K7Nb4Se12 [P-62m, No. 189] by r²SCAN -> t_max (frontier d bands) 0.239 eV, spread in frontier d-orbital energies εd 0.28 eV, energy width W of the d bands nearest the Fermi level 1.46 eV, dimensionality of the strong-hopping network 2
2H-NbSe2 by r²SCAN -> t_max (frontier d bands) 0.863 eV, spread in frontier d-orbital energies εd 2.26 eV, energy width W of the d bands nearest the Fermi level 5.55 eV, dimensionality of the strong-hopping network 2
SrNbSe3 [Pnma, No. 62] by r²SCAN -> t_max (frontier d bands) 0.250 eV, spread in frontier d-orbital energies εd 0.19 eV, energy width W of the d bands nearest the Fermi level 2.06 eV, dimensionality of the strong-hopping network 3
cubic perovskite SrCrO3 [Pm-3m] by r²SCAN -> t_max (frontier d bands) 0.239 eV, spread in frontier d-orbital energies εd 0.00 eV, energy width W of the d bands nearest the Fermi level 2.35 eV, dimensionality of the strong-hopping network 3
VO2(M) by r²SCAN -> t_max (frontier d bands) 0.634 eV, spread in frontier d-orbital energies εd 3.03 eV, energy width W of the d bands nearest the Fermi level 5.99 eV, dimensionality of the strong-hopping network 3
NbSiSe3 [R-3] by r²SCAN -> t_max (frontier d bands) 0.548 eV, spread in frontier d-orbital energies εd 0.36 eV, energy width W of the d bands nearest the Fermi level 2.32 eV, dimensionality of the strong-hopping network 2